DFT results

Calculations on Y2RhAs (space group Amm2) with r²SCAN yield a g(EF) of 0.12 per eV per atom. With r²SCAN+rVV10, we obtain for PaCl4F (space group I4/m) an E_form of -2.51 eV per atom.